Relaxed structures from a DFT study of Si on C's site near the interface of SiO2 on 4H-SiC(11-20)

They can include metastable forms and reference structures, such as a clean host or a free molecule. Learned potentials proposed many of the starting structures, and made any amorphous part.

A periodic cell (C79H4O57Si107, charge +4), relaxed in r2SCAN:
247
Lattice="10.6618 0 0 0 10.0772 0 0.455 0.5969 26.1351" pbc="T T T"
C 8.104 2.125 0.51
Si 2.819 0.181 0.598
C 2.828 2.096 0.575
Si 6.348 7.622 0.638
C 6.412 9.543 0.578
Si 8.14 0.235 0.696
Si 1.023 2.643 0.735
Si 6.334 2.738 0.745
Si 4.576 5.198 0.691
C 4.553 7.096 0.655
C 10.048 7.232 0.735
C 1.084 9.54 0.725
C 0.935 4.544 0.76
C 6.34 4.609 0.789
Si 9.919 5.355 0.757
Si 1.169 7.654 0.867
Si 5.448 0.169 2.147
Si 9.018 2.735 2.122
Si 0.117 0.176 2.22
C 0.124 2.064 2.243
C 5.463 2.058 2.245
Si 3.696 2.684 2.165
C 3.687 4.573 2.228
C 7.27 7.125 2.208
Si 3.728 7.73 2.234
Si 9.043 7.778 2.222
C 3.676 9.633 2.185
C 9.01 9.669 2.226
C 9.029 4.63 2.252
Si 1.912 5.171 2.26
Si 7.246 5.229 2.281
C 1.987 7.057 2.364
Si 2.804 0.184 3.732
Si 8.12 0.209 3.749
C 2.797 2.075 3.733
C 8.135 2.1 3.712
Si 6.375 7.744 3.749
C 6.355 9.629 3.715
Si 1.018 2.69 3.775
Si 6.351 2.696 3.767
C 1.017 4.574 3.802
C 6.351 4.586 3.799
Si 4.577 5.213 3.767
Si 9.909 5.222 3.791
C 4.611 7.112 3.77
C 9.914 7.124 3.775
Si 1.028 7.735 3.802
C 1.029 9.621 3.756
Si 0.129 0.186 5.289
Si 5.462 0.182 5.272
C 0.129 2.072 5.313
C 5.465 2.071 5.309
Si 3.687 2.696 5.281
Si 9.016 2.706 5.279
C 3.689 4.585 5.311
C 9.017 4.59 5.322
Si 1.918 5.21 5.322
Si 7.24 5.22 5.321
C 1.924 7.103 5.33
C 7.248 7.116 5.303
Si 3.701 7.739 5.293
Si 9.014 7.747 5.296
C 3.687 9.625 5.289
C 9.012 9.636 5.294
Si 2.804 0.182 6.829
Si 8.12 0.189 6.827
C 2.801 2.074 6.835
C 8.125 2.078 6.833
Si 1.022 2.7 6.842
Si 6.349 2.699 6.844
Si 4.577 5.216 6.847
Si 9.908 5.217 6.849
C 4.576 7.111 6.842
C 9.906 7.114 6.843
Si 1.012 7.746 6.816
Si 6.346 7.743 6.823
C 1.021 9.626 6.841
C 6.347 9.627 6.829
C 1.023 4.586 6.86
C 6.351 4.586 6.861
Si 10.772 0.215 8.348
Si 8.984 7.746 8.347
C 5.469 2.075 8.401
C 10.78 2.075 8.377
Si 3.689 2.695 8.375
Si 9.01 2.704 8.373
C 3.693 4.589 8.399
C 9.018 4.587 8.388
Si 1.912 5.196 8.399
Si 7.242 5.214 8.388
C 1.917 7.104 8.37
C 7.232 7.108 8.365
Si 3.702 7.744 8.374
C 3.69 9.621 8.385
C 9.009 9.629 8.377
Si 5.472 10.26 8.378
Si 0.869 7.861 9.711
C 2.801 2.061 9.916
C 8.141 2.079 9.937
Si 1.006 2.649 9.929
Si 6.367 2.703 9.937
C 1.009 4.513 9.912
C 6.376 4.588 9.946
Si 4.596 5.197 9.938
Si 9.912 5.2 9.92
C 4.624 7.101 9.903
C 9.858 7.107 9.896
Si 6.411 7.745 9.917
C 6.364 9.628 9.929
C 0.997 9.695 9.915
Si 2.812 10.258 9.918
Si 8.141 10.265 9.926
Si 3.712 2.645 11.449
C 5.498 2.076 11.501
C 10.787 2.086 11.537
Si 9.016 2.705 11.483
C 3.755 4.508 11.484
C 9.051 4.596 11.479
Si 1.935 4.929 11.485
Si 7.269 5.214 11.485
Si 1.921 7.099 11.484
C 7.29 7.114 11.47
Si 3.984 7.842 11.486
Si 9.052 7.754 11.475
C 9.018 9.632 11.478
C 3.732 9.678 11.488
Si 5.512 10.292 11.48
Si 10.778 10.28 11.501
C 2.763 2.046 12.946
C 8.111 2.058 13.036
Si 4.621 5.155 13.038
Si 9.96 5.221 13.012
C 4.714 7.045 12.98
C 9.937 7.118 13.048
Si 6.449 7.752 13.016
C 6.338 9.638 13.024
Si 8.115 10.243 13.03
Si 2.797 10.261 13.043
Si 1.023 2.697 13.116
Si 6.357 2.704 13.055
C 1.078 4.575 13.114
C 6.402 4.579 13.051
C 0.995 9.704 13.083
Si 0.944 7.896 13.344
Si 3.577 2.621 14.476
Si 8.976 2.753 14.502
C 9.054 4.627 14.525
Si 7.304 5.3 14.545
Si 3.901 7.694 14.476
C 3.737 9.543 14.541
C 9.005 9.572 14.528
C 5.38 2.044 14.622
C 3.747 4.515 14.623
C 2.099 7.229 14.63
C 7.279 7.16 14.564
Si 9.012 7.719 14.627
Si 5.501 10.225 14.633
Si 10.691 10.275 14.621
C 10.734 2.072 14.663
Si 2.009 5.315 14.651
H 8.491 9.95 15.424
H 2.884 2.1 15.67
O 4.778 7.268 15.803
O 5.503 2.698 15.891
O 6.449 4.999 15.898
O 0.978 5.071 15.872
O 9.744 6.941 15.899
O 0.602 9.505 15.933
O 3.111 9.517 15.861
O 6.229 9.463 15.881
O 8.457 2.348 16.009
O 0.345 2.473 16.039
Si 10.033 5.321 15.984
Si 4.994 4.304 16.053
Si 6.318 7.818 16.064
Si 1.833 8.466 16.101
Si 9.675 2.81 17.021
O 9.602 4.432 17.27
O 1.678 7.608 17.42
O 4.338 4.609 17.463
O 6.985 7.463 17.48
O 9.687 2.035 18.387
Si 4.55 4.252 19.036
Si 1.751 7.778 19.045
Si 7.193 8.12 18.98
O 8.636 8.868 18.99
O 5.871 9.044 19.151
O 4.023 2.767 19.274
O 3.338 7.991 19.259
O 6.124 4.315 19.364
O 0.658 8.92 19.399
O 3.695 10.393 19.636
O 3.732 5.275 19.945
O 1.397 6.454 19.899
Si 4.428 9.004 19.885
Si 9.309 2.087 19.967
Si 9.852 9.196 20.038
Si 3.295 1.72 20.242
O 1.708 1.997 20.232
O 7.754 2.422 20.164
O 7.221 7.085 20.205
O 9.692 0.641 20.523
Si 6.879 3.679 20.654
O 10.161 3.194 20.766
Si 2.463 5.675 20.856
Si 0.992 2.957 21.318
O 7.758 4.834 21.343
O 9.723 8.356 21.401
O 4.64 8.625 21.438
O 1.739 4.379 21.466
Si 7.194 6.312 21.627
O 3.702 1.774 21.804
O 5.8 3.239 21.752
O 3.034 6.596 22.065
O 5.675 6.315 22.198
Si 4.437 7.339 22.396
Si 4.99 2.197 22.653
O 1.014 2.254 22.794
O 8.126 6.952 22.791
Si 8.992 8.312 22.825
O 5.89 0.906 22.973
O 7.993 9.538 23.16
Si 7.187 0.649 23.882
O 8.081 2.003 23.929
O 4.45 7.882 23.922
O 4.548 2.882 24.044
O 10.048 3.772 24.041
O 10.151 8.261 23.971
Si 0.861 3.115 24.143
O 2.219 4.015 24.344
O 7.587 4.549 24.421
Si 8.647 3.3 24.706
Si 3.643 3.674 25.092
Si 3.97 8.356 25.36
Si 10.297 8.964 25.393
O 6.477 10.499 25.383
O 4.316 5.103 25.52
Si 7.773 5.801 25.46
O 7.456 7.429 25.454
O 0.991 9.947 25.543
O 3.881 9.996 25.477
O 9.191 10.136 25.529
O 0.758 2.441 25.628
H 6.024 2.86 25.724
O 9.38 5.667 25.658
O 2.476 7.753 25.694
H 1.914 5.53 26.018

A periodic cell (C79H4O57Si107, charge +2, net moment 2 μB), relaxed in HSE06:
247
Lattice="10.6618 0 0 0 10.0772 0 0.455 0.5969 26.1351" pbc="T T T"
C 8.111 2.113 0.533
Si 2.808 0.153 0.619
C 2.834 2.073 0.591
C 6.423 9.519 0.608
Si 8.123 0.211 0.713
Si 4.58 5.186 0.721
C 4.559 7.074 0.664
C 10.06 7.22 0.745
Si 6.349 7.62 0.659
C 1.087 9.512 0.749
Si 1.033 2.634 0.764
Si 6.339 2.725 0.767
C 0.942 4.53 0.782
C 6.344 4.595 0.825
Si 9.931 5.352 0.785
Si 1.183 7.669 0.884
Si 5.456 0.148 2.15
Si 9.027 2.728 2.127
Si 0.132 0.172 2.21
Si 3.706 2.665 2.177
C 3.692 4.549 2.244
C 7.28 7.107 2.222
Si 3.728 7.712 2.241
Si 9.053 7.772 2.223
C 3.682 9.614 2.196
C 9.022 9.657 2.231
C 5.469 2.035 2.259
C 0.126 2.055 2.26
C 9.035 4.618 2.271
Si 1.921 5.159 2.279
Si 7.259 5.223 2.304
C 1.994 7.029 2.371
Si 2.809 0.168 3.733
Si 8.132 0.197 3.745
C 2.801 2.058 3.739
C 8.14 2.087 3.718
Si 6.387 7.732 3.749
C 6.364 9.615 3.722
Si 1.02 2.678 3.778
Si 6.358 2.681 3.771
C 1.024 4.559 3.815
C 6.357 4.57 3.814
Si 4.587 5.197 3.771
Si 9.919 5.211 3.795
C 4.622 7.097 3.772
C 9.924 7.113 3.78
Si 1.04 7.721 3.798
C 1.036 9.608 3.757
Si 0.138 0.172 5.279
Si 5.471 0.169 5.266
C 0.134 2.058 5.316
C 5.469 2.059 5.312
Si 3.693 2.682 5.276
Si 9.022 2.693 5.274
C 3.696 4.572 5.316
C 9.025 4.579 5.328
Si 1.925 5.197 5.318
Si 7.25 5.206 5.322
C 1.938 7.093 5.328
C 7.261 7.103 5.305
Si 3.712 7.725 5.286
Si 9.026 7.736 5.29
C 3.697 9.612 5.288
C 9.021 9.625 5.295
Si 2.811 0.171 6.816
Si 8.128 0.178 6.816
C 2.804 2.063 6.831
C 8.13 2.068 6.83
Si 1.027 2.688 6.834
Si 6.354 2.686 6.839
Si 4.587 5.203 6.839
Si 9.918 5.204 6.843
C 4.592 7.099 6.834
C 9.923 7.104 6.841
Si 1.026 7.734 6.799
Si 6.361 7.731 6.815
C 1.03 9.615 6.837
C 6.357 9.616 6.825
C 1.031 4.575 6.861
C 6.359 4.575 6.863
Si 10.776 0.207 8.33
Si 9.003 7.737 8.333
C 5.472 2.066 8.394
C 10.783 2.066 8.372
Si 3.693 2.684 8.363
Si 9.013 2.693 8.364
C 3.7 4.579 8.392
C 9.027 4.579 8.384
Si 1.92 5.18 8.39
Si 7.252 5.201 8.38
C 1.935 7.092 8.363
C 7.254 7.097 8.361
Si 3.717 7.734 8.35
C 3.697 9.611 8.372
C 9.019 9.618 8.37
Si 5.477 10.251 8.362
Si 0.886 7.873 9.657
C 2.803 2.052 9.9
C 8.141 2.07 9.923
Si 1.008 2.634 9.918
Si 6.367 2.692 9.926
C 1.015 4.5 9.904
C 6.379 4.58 9.934
Si 4.6 5.183 9.925
Si 9.922 5.184 9.91
C 4.633 7.091 9.879
C 9.894 7.096 9.902
Si 6.423 7.735 9.896
C 6.367 9.619 9.914
C 1.006 9.689 9.904
Si 2.817 10.254 9.893
Si 8.142 10.256 9.908
Si 3.711 2.629 11.435
C 7.295 7.106 11.45
Si 4.006 7.851 11.432
C 5.495 2.071 11.483
C 10.784 2.075 11.518
Si 9.016 2.692 11.467
C 3.751 4.496 11.466
C 9.052 4.587 11.462
Si 1.931 4.898 11.481
Si 7.27 5.205 11.468
Si 1.919 7.072 11.467
Si 9.057 7.746 11.464
C 9.017 9.623 11.459
C 3.726 9.671 11.462
Si 5.509 10.289 11.455
Si 10.776 10.27 11.483
C 2.75 2.032 12.922
C 4.691 7.033 12.932
C 8.108 2.053 13.008
Si 6.354 2.693 13.048
C 6.397 4.575 13.026
Si 4.614 5.139 13.015
Si 9.958 5.21 12.991
C 9.934 7.109 13.032
Si 6.438 7.75 12.983
C 6.328 9.633 12.996
Si 2.786 10.246 13.017
Si 8.106 10.236 13.002
Si 1.013 2.675 13.103
C 1.072 4.553 13.101
C 0.987 9.691 13.06
Si 0.94 7.881 13.315
Si 3.586 2.601 14.446
Si 3.88 7.692 14.43
Si 8.979 2.741 14.473
C 9.042 4.619 14.496
Si 7.291 5.298 14.517
C 7.261 7.16 14.533
C 3.728 9.53 14.503
C 8.992 9.562 14.497
C 5.373 2.048 14.57
C 10.722 2.052 14.647
C 3.739 4.505 14.597
Si 2.003 5.302 14.626
C 2.091 7.208 14.603
Si 8.998 7.709 14.588
Si 5.466 10.23 14.59
Si 10.681 10.264 14.586
H 8.475 9.94 15.389
H 2.882 2.092 15.638
O 0.964 5.069 15.843
O 4.765 7.273 15.755
O 3.089 9.504 15.814
O 6.21 9.47 15.836
O 5.479 2.69 15.865
O 6.435 5.006 15.867
Si 10.02 5.316 15.944
O 9.716 6.93 15.867
O 0.585 9.472 15.89
O 8.456 2.348 15.985
O 0.334 2.471 16.014
Si 4.997 4.277 16.021
Si 6.297 7.83 16.018
Si 1.826 8.447 16.054
Si 9.676 2.819 16.984
O 9.591 4.44 17.236
O 4.352 4.598 17.437
O 6.956 7.496 17.446
O 1.681 7.624 17.4
O 9.688 2.071 18.365
Si 4.54 4.273 19.013
Si 1.727 7.802 19.019
Si 7.169 8.125 18.953
O 8.607 8.877 18.988
O 5.85 9.039 19.154
O 3.987 2.809 19.292
O 3.301 8.045 19.264
O 6.106 4.323 19.368
O 0.618 8.925 19.368
O 3.727 10.436 19.629
Si 9.313 2.118 19.942
O 3.722 5.324 19.889
O 1.386 6.476 19.876
Si 4.412 9.029 19.89
Si 9.825 9.212 20.028
O 7.763 2.465 20.143
O 7.208 7.075 20.162
Si 3.304 1.741 20.264
O 1.714 1.987 20.268
O 9.675 0.664 20.482
Si 6.871 3.699 20.655
O 10.175 3.205 20.753
Si 2.462 5.699 20.822
Si 0.997 2.974 21.328
O 7.74 4.862 21.336
O 1.752 4.394 21.422
O 9.724 8.402 21.405
O 4.606 8.652 21.442
Si 7.184 6.344 21.606
O 3.728 1.777 21.815
O 5.806 3.239 21.752
O 3.03 6.609 22.035
O 5.664 6.357 22.169
Si 4.42 7.363 22.4
Si 5.01 2.205 22.677
O 8.117 6.995 22.75
O 1.019 2.296 22.805
Si 8.992 8.346 22.836
O 5.918 0.93 23.001
O 8 9.571 23.156
Si 7.205 0.66 23.935
O 4.421 7.878 23.925
O 8.097 2.016 23.953
O 4.547 2.901 24.047
O 10.142 8.27 23.978
O 10.053 3.77 24.072
Si 0.867 3.127 24.177
O 2.23 4.013 24.366
O 7.601 4.548 24.458
Si 8.658 3.297 24.759
Si 3.65 3.662 25.127
Si 3.969 8.345 25.384
Si 10.314 8.975 25.409
O 6.492 10.474 25.397
O 4.325 5.086 25.548
Si 7.778 5.786 25.514
O 7.456 7.406 25.479
O 0.981 9.944 25.544
O 3.882 9.98 25.494
O 9.163 10.106 25.542
O 0.769 2.442 25.647
H 6.018 2.882 25.742
O 9.384 5.643 25.695
O 2.484 7.736 25.714
H 1.921 5.524 26.044

A periodic cell (C79H4O57Si107, charge +2), relaxed in HSE06:
247
Lattice="10.6618 0 0 0 10.0772 0 0.455 0.5969 26.1351" pbc="T T T"
C 8.12 2.112 0.537
Si 2.815 0.152 0.623
C 2.842 2.073 0.594
C 6.431 9.519 0.61
Si 8.132 0.211 0.716
Si 4.589 5.185 0.724
C 4.566 7.073 0.666
Si 6.357 7.62 0.662
Si 1.042 2.634 0.769
Si 6.347 2.725 0.77
C 0.952 4.53 0.79
C 6.352 4.594 0.83
Si 9.94 5.351 0.791
C 10.067 7.219 0.75
C 1.095 9.511 0.755
Si 1.189 7.669 0.897
Si 9.036 2.727 2.132
Si 5.465 0.148 2.152
Si 0.139 0.172 2.216
Si 3.715 2.665 2.18
C 3.701 4.549 2.249
C 7.288 7.107 2.226
Si 3.738 7.712 2.245
Si 9.061 7.772 2.227
C 3.691 9.614 2.2
C 9.03 9.657 2.236
C 5.477 2.035 2.263
C 0.135 2.054 2.266
C 9.044 4.618 2.278
Si 1.931 5.159 2.288
Si 7.267 5.223 2.308
C 2.003 7.03 2.387
Si 2.818 0.168 3.738
Si 8.14 0.198 3.749
C 2.809 2.058 3.742
C 8.149 2.088 3.724
C 6.372 9.616 3.726
Si 1.03 2.679 3.784
Si 6.366 2.681 3.775
C 1.033 4.561 3.824
C 6.366 4.571 3.818
Si 4.596 5.197 3.775
Si 9.928 5.211 3.802
C 4.631 7.097 3.777
C 9.933 7.113 3.788
Si 1.046 7.724 3.813
Si 6.396 7.732 3.753
C 1.044 9.608 3.766
Si 0.144 0.174 5.285
Si 5.48 0.17 5.27
C 0.142 2.06 5.323
C 5.478 2.059 5.316
Si 3.702 2.682 5.28
Si 9.029 2.693 5.281
C 3.705 4.572 5.32
C 9.035 4.581 5.334
Si 1.936 5.194 5.329
Si 7.257 5.206 5.328
C 7.27 7.103 5.309
Si 3.726 7.728 5.293
Si 9.034 7.737 5.295
C 3.705 9.613 5.291
C 9.03 9.625 5.302
C 1.951 7.092 5.355
Si 2.824 0.173 6.821
Si 8.133 0.181 6.821
C 2.812 2.063 6.832
C 8.137 2.069 6.834
Si 1.037 2.688 6.841
Si 6.36 2.688 6.844
Si 4.595 5.203 6.844
C 4.599 7.099 6.838
Si 1.026 7.744 6.816
Si 6.372 7.731 6.821
C 1.04 9.616 6.849
C 6.364 9.616 6.828
C 1.041 4.579 6.871
C 6.367 4.576 6.867
Si 9.926 5.202 6.852
C 9.938 7.104 6.852
Si 10.777 0.212 8.334
Si 9.006 7.741 8.333
C 5.476 2.067 8.395
C 10.79 2.067 8.378
Si 3.699 2.684 8.366
Si 9.017 2.693 8.371
C 3.707 4.58 8.394
C 9.036 4.58 8.389
Si 1.929 5.173 8.408
Si 7.261 5.203 8.385
C 1.95 7.088 8.441
C 7.277 7.098 8.356
Si 3.743 7.736 8.366
C 3.703 9.612 8.372
C 9.027 9.62 8.376
Si 5.485 10.252 8.367
Si 0.841 7.897 9.656
C 2.804 2.052 9.898
C 8.143 2.072 9.924
Si 1.012 2.636 9.926
Si 6.37 2.693 9.93
C 1.017 4.502 9.909
C 6.386 4.579 9.934
Si 4.614 5.19 9.924
Si 9.925 5.183 9.92
C 4.687 7.092 9.854
C 9.897 7.097 9.922
Si 6.434 7.732 9.886
C 6.373 9.62 9.911
C 1.012 9.686 9.925
Si 2.831 10.255 9.9
Si 8.139 10.26 9.914
Si 3.716 2.629 11.433
C 7.29 7.108 11.445
Si 3.994 7.83 11.387
C 5.498 2.071 11.481
C 10.777 2.082 11.514
Si 9.011 2.699 11.47
C 3.755 4.492 11.46
C 9.048 4.591 11.464
Si 1.942 4.899 11.481
Si 7.267 5.209 11.47
Si 1.971 7.07 11.513
Si 9.033 7.75 11.479
C 9.009 9.627 11.462
C 3.737 9.673 11.451
Si 5.505 10.287 11.454
Si 10.76 10.284 11.493
C 2.741 2.031 12.91
C 4.709 7.033 12.912
C 8.106 2.058 13.01
Si 6.351 2.696 13.047
C 6.396 4.577 13.027
Si 4.615 5.144 13.008
Si 9.941 5.224 12.996
Si 6.428 7.747 12.981
C 6.325 9.634 12.993
Si 2.773 10.241 12.995
Si 8.094 10.242 13.007
Si 1.005 2.678 13.099
C 1.058 4.557 13.089
C 9.862 7.118 13.059
C 0.962 9.705 13.059
Si 0.852 7.888 13.238
Si 3.576 2.6 14.435
Si 3.867 7.689 14.384
Si 8.973 2.751 14.476
C 9.033 4.626 14.501
Si 7.279 5.306 14.521
C 2.068 7.209 14.514
C 7.231 7.167 14.547
C 3.712 9.528 14.474
C 8.972 9.574 14.506
C 5.361 2.047 14.561
C 10.715 2.061 14.647
C 3.727 4.506 14.587
Si 1.99 5.305 14.598
Si 8.96 7.718 14.601
Si 5.451 10.228 14.578
Si 10.665 10.272 14.584
H 8.456 9.966 15.393
H 2.871 2.089 15.627
O 4.72 7.272 15.735
O 0.959 5.1 15.829
O 3.069 9.492 15.776
O 6.172 9.47 15.837
O 5.463 2.686 15.857
O 6.419 5.002 15.867
Si 10.013 5.334 15.943
O 9.695 6.943 15.878
O 0.569 9.473 15.885
O 8.454 2.361 15.991
O 0.333 2.488 16.011
Si 4.981 4.274 16.014
Si 6.253 7.828 16.013
Si 1.804 8.44 16.006
Si 9.677 2.836 16.983
O 9.597 4.456 17.238
O 4.34 4.588 17.435
O 6.906 7.493 17.447
O 1.688 7.606 17.351
O 9.69 2.089 18.365
Si 7.146 8.124 18.947
Si 4.54 4.257 19.007
Si 1.728 7.78 18.974
O 8.594 8.858 18.977
O 3.301 8.028 19.23
O 5.84 9.056 19.159
O 3.993 2.788 19.285
O 0.608 8.892 19.33
O 6.106 4.307 19.361
O 3.685 10.418 19.628
O 1.393 6.455 19.838
Si 9.313 2.109 19.94
O 3.726 5.3 19.897
Si 4.393 9.021 19.878
Si 9.823 9.193 20.005
O 7.763 2.454 20.151
O 7.181 7.077 20.159
Si 3.297 1.734 20.262
O 1.71 1.995 20.271
O 9.681 0.647 20.453
Si 6.871 3.693 20.652
O 10.164 3.189 20.771
Si 2.456 5.692 20.809
Si 0.992 2.974 21.334
O 7.733 4.865 21.329
O 1.735 4.4 21.425
O 9.73 8.398 21.395
O 4.587 8.644 21.43
Si 7.172 6.346 21.603
O 3.733 1.77 21.811
O 5.81 3.239 21.755
O 3.017 6.607 22.023
O 5.656 6.357 22.177
Si 4.406 7.359 22.394
Si 5.013 2.201 22.675
O 8.112 7.001 22.741
O 1.028 2.295 22.812
Si 8.998 8.346 22.826
O 5.922 0.927 23.003
O 8.011 9.575 23.152
Si 7.211 0.659 23.933
O 4.405 7.877 23.92
O 8.101 2.016 23.958
O 4.548 2.894 24.048
O 10.145 8.27 23.976
O 10.061 3.769 24.078
Si 0.875 3.126 24.182
O 2.236 4.016 24.373
O 7.609 4.549 24.461
Si 8.665 3.297 24.761
Si 3.657 3.66 25.129
Si 3.972 8.342 25.385
Si 10.322 8.972 25.408
O 6.5 10.468 25.397
Si 7.787 5.786 25.518
O 7.465 7.405 25.482
O 0.99 9.941 25.549
O 3.887 9.978 25.498
O 9.173 10.104 25.546
O 4.336 5.083 25.552
O 0.778 2.442 25.654
H 6.027 2.881 25.745
O 9.393 5.643 25.702
O 2.491 7.732 25.73
H 1.931 5.523 26.053

A periodic cell (C79H4O57Si107, charge +1, net moment 1 μB), relaxed in HSE06:
247
Lattice="10.6618 0 0 0 10.0772 0 0.455 0.5969 26.1351" pbc="T T T"
C 8.111 2.114 0.535
Si 2.808 0.153 0.623
C 2.833 2.075 0.593
C 6.423 9.52 0.611
Si 8.124 0.211 0.719
Si 4.58 5.188 0.726
C 4.559 7.075 0.664
C 10.059 7.221 0.745
Si 6.35 7.621 0.663
C 1.087 9.513 0.75
Si 1.032 2.635 0.77
Si 6.339 2.726 0.773
C 0.943 4.531 0.784
C 6.344 4.596 0.828
Si 9.931 5.353 0.791
Si 1.183 7.67 0.888
Si 9.028 2.728 2.135
Si 5.457 0.148 2.156
Si 0.133 0.172 2.216
Si 3.706 2.666 2.183
C 3.693 4.55 2.246
C 7.281 7.108 2.222
Si 3.729 7.712 2.245
Si 9.055 7.772 2.228
C 3.683 9.615 2.196
C 9.023 9.658 2.233
C 5.469 2.035 2.261
C 0.126 2.055 2.262
C 9.036 4.619 2.274
Si 1.922 5.16 2.285
Si 7.26 5.224 2.31
C 1.995 7.03 2.369
Si 2.81 0.167 3.739
C 2.802 2.058 3.74
C 8.142 2.088 3.721
C 6.366 9.616 3.723
Si 8.135 0.196 3.752
Si 1.022 2.679 3.784
Si 6.36 2.681 3.778
C 1.026 4.56 3.816
C 6.359 4.571 3.815
Si 4.589 5.198 3.776
Si 9.921 5.212 3.801
C 4.625 7.098 3.77
C 9.927 7.113 3.779
Si 1.044 7.72 3.804
Si 6.39 7.732 3.755
C 1.037 9.608 3.757
Si 0.141 0.171 5.288
Si 5.474 0.168 5.273
C 0.137 2.058 5.318
C 5.472 2.059 5.314
Si 3.695 2.682 5.283
Si 9.025 2.693 5.282
C 3.699 4.572 5.316
C 9.028 4.58 5.33
Si 1.927 5.198 5.325
Si 7.252 5.207 5.329
C 1.941 7.094 5.324
C 7.265 7.103 5.303
Si 3.716 7.725 5.29
Si 9.032 7.735 5.298
C 3.699 9.612 5.287
C 9.024 9.625 5.296
Si 2.815 0.17 6.823
Si 8.132 0.176 6.825
C 2.807 2.062 6.83
C 8.132 2.067 6.832
Si 1.03 2.687 6.842
Si 6.356 2.687 6.846
Si 4.59 5.205 6.844
C 4.596 7.099 6.829
C 9.933 7.105 6.84
Si 1.038 7.731 6.808
Si 6.368 7.729 6.822
C 1.034 9.614 6.837
C 6.361 9.616 6.825
C 1.035 4.574 6.863
C 6.363 4.575 6.864
Si 9.922 5.205 6.85
Si 10.782 0.201 8.342
Si 9.014 7.734 8.342
C 5.473 2.066 8.393
C 10.787 2.063 8.374
Si 3.694 2.685 8.368
Si 9.017 2.692 8.371
C 3.702 4.58 8.391
C 9.032 4.578 8.386
Si 1.922 5.185 8.397
Si 7.258 5.205 8.386
C 1.938 7.095 8.359
C 7.273 7.099 8.352
Si 3.727 7.728 8.357
C 3.7 9.61 8.37
C 9.024 9.618 8.372
Si 5.479 10.249 8.369
Si 0.896 7.857 9.673
C 2.801 2.051 9.896
C 8.141 2.069 9.922
Si 1.009 2.638 9.925
Si 6.368 2.693 9.931
C 1.016 4.503 9.906
C 6.381 4.579 9.933
Si 4.606 5.194 9.925
Si 9.924 5.188 9.918
C 4.677 7.094 9.852
C 9.896 7.098 9.908
Si 6.428 7.73 9.886
C 6.371 9.619 9.91
C 1.01 9.679 9.911
Si 2.821 10.25 9.901
Si 8.142 10.254 9.914
Si 3.708 2.632 11.433
C 7.291 7.108 11.447
Si 3.971 7.823 11.388
C 5.493 2.071 11.481
C 10.779 2.077 11.515
Si 9.013 2.695 11.47
C 3.747 4.496 11.46
C 9.047 4.589 11.464
Si 1.93 4.919 11.484
Si 7.267 5.21 11.47
Si 1.935 7.09 11.503
Si 9.05 7.742 11.48
C 9.013 9.623 11.462
C 3.731 9.671 11.452
Si 5.498 10.284 11.455
Si 10.773 10.268 11.494
C 2.739 2.03 12.913
C 4.692 7.037 12.919
C 8.101 2.054 13.008
Si 6.348 2.695 13.046
C 6.39 4.577 13.027
Si 4.606 5.149 13.008
Si 9.944 5.226 12.999
Si 6.418 7.746 12.98
C 6.321 9.634 12.994
Si 2.769 10.236 13.002
Si 8.096 10.235 13.006
Si 1.003 2.68 13.104
C 1.06 4.558 13.099
C 9.874 7.118 13.07
C 0.966 9.695 13.071
Si 0.908 7.856 13.255
Si 3.572 2.601 14.434
Si 3.848 7.687 14.401
Si 8.97 2.744 14.473
C 9.026 4.619 14.501
Si 7.276 5.306 14.519
C 7.23 7.166 14.545
C 3.711 9.528 14.488
C 8.972 9.569 14.507
C 5.358 2.048 14.563
C 10.709 2.05 14.649
C 3.723 4.507 14.591
Si 1.984 5.317 14.622
C 2.064 7.214 14.6
Si 8.966 7.711 14.593
Si 5.445 10.228 14.579
Si 10.671 10.259 14.585
H 8.454 9.96 15.392
H 2.87 2.093 15.628
O 4.725 7.274 15.746
O 0.946 5.074 15.844
O 3.061 9.509 15.795
O 6.176 9.474 15.84
O 5.463 2.69 15.861
O 6.42 5.004 15.87
Si 10.003 5.325 15.944
O 9.683 6.933 15.886
O 0.564 9.47 15.899
O 8.444 2.353 15.989
O 0.324 2.476 16.019
Si 4.98 4.277 16.005
Si 6.256 7.831 16.005
Si 1.804 8.436 16.027
Si 9.668 2.829 16.977
O 9.58 4.446 17.243
O 4.339 4.593 17.432
O 6.908 7.504 17.449
O 1.674 7.637 17.4
O 9.679 2.083 18.366
Si 7.148 8.133 18.942
Si 4.528 4.276 19.001
Si 1.716 7.81 19.006
O 8.592 8.878 18.985
O 5.84 9.06 19.171
O 3.988 2.808 19.296
O 3.291 8.043 19.277
O 6.091 4.334 19.372
O 0.609 8.932 19.374
O 3.701 10.437 19.639
Si 9.302 2.124 19.935
O 3.704 5.318 19.885
O 1.372 6.486 19.874
Si 4.397 9.034 19.894
Si 9.812 9.217 20.019
O 7.752 2.473 20.145
O 7.19 7.086 20.158
Si 3.294 1.749 20.266
O 1.706 2.002 20.271
O 9.657 0.668 20.477
Si 6.861 3.708 20.653
O 10.16 3.206 20.76
Si 2.448 5.708 20.814
Si 0.984 2.985 21.329
O 7.731 4.872 21.331
O 1.733 4.408 21.425
O 9.712 8.41 21.402
O 4.595 8.661 21.449
Si 7.172 6.355 21.599
O 3.723 1.787 21.818
O 5.805 3.248 21.759
O 3.021 6.613 22.032
O 5.654 6.362 22.168
Si 4.409 7.367 22.399
Si 5.007 2.213 22.679
O 8.105 7.005 22.744
O 1.016 2.304 22.806
Si 8.985 8.353 22.833
O 5.914 0.937 23.004
O 7.993 9.578 23.157
Si 7.201 0.667 23.939
O 4.414 7.877 23.926
O 8.094 2.022 23.955
O 10.135 8.277 23.976
O 4.543 2.905 24.05
O 10.052 3.773 24.075
Si 0.866 3.131 24.18
O 2.23 4.018 24.367
O 7.602 4.553 24.459
Si 8.657 3.301 24.765
Si 3.647 3.665 25.133
Si 3.968 8.345 25.387
Si 10.311 8.976 25.411
O 6.49 10.476 25.399
Si 7.778 5.788 25.52
O 7.456 7.407 25.48
O 0.978 9.947 25.544
O 3.881 9.981 25.494
O 9.161 10.109 25.543
O 0.771 2.445 25.648
O 4.326 5.089 25.55
H 6.02 2.885 25.746
O 9.384 5.644 25.698
O 2.481 7.739 25.713
H 1.921 5.525 26.047
